First-principles data

Q: What does DFT-PBEsol give for matlockite-type BaFBr (P4/nmm, No. 129) (remark: without LO-TO splitting)?
A: The top optical phonon is 262 cm⁻¹.

Q: What does PET-OMat-S (machine-learned potential) give for GdCoIn5 (P4/mmm) (remark: without LO-TO splitting)?
A: The top optical phonon is 183 cm⁻¹.